| crystal | symmetry | case | theory | volume [A^3/atom] |
|---|---|---|---|---|
| CaMg3Hf4Co6 | Pm | - | PBEsol | 16 |
| magnesium yttrium telluride (Mg3YTe4) | Cmmm | (001) plane strained biaxially by +1% | PBEsol | 27 |
| Sr2GeTe4 | P21/m | - | PET-OMat-S (machine-learned potential) | 36 |
| FePdAl2 | P4/mmm | - | HSE12s | 13 |